Ag₂HgGeSe₄ in I4̄2m, No. 121, (101) surface plane | DFT-r2SCAN | surface energy 0.2 J/m2
PaCo3 in Pm-3m | OFR2 | density 12.72 g/cm³ | states at Fermi level 0.56 per eV per atom
Cu2HgSiTe2S2 in C2 | DFT-HSE06 | calculated band gap 1.0 eV
elpasolite Rb₂NaScF₆, (110) surface plane | DFT-r2SCAN | surface energy 0.5 J/m2